{"compound": "Ir(acac)3 adsorbed on Ir(211) precovered with 5.5 O per nm²", "system": "1.82 nm² cell, acac: acetylacetonate", "method": "rev-vdW-DF2", "remark": "the layer rearranges into a higher form than its reference, and a lower one may exist; the search may have missed a lower arrangement of the layer", "d(C_ads–Ir_surf), shortest [Å]": 2.15, "d(O_ads–Ir_surf), shortest [Å]": 2.13, "longest carbon-carbon bond length in the adsorbate [Å]": 1.50, "max. Ir-O bond length (adsorbate) [Å]": 2.05, "max. C-O bond length (adsorbate) [Å]": 1.41}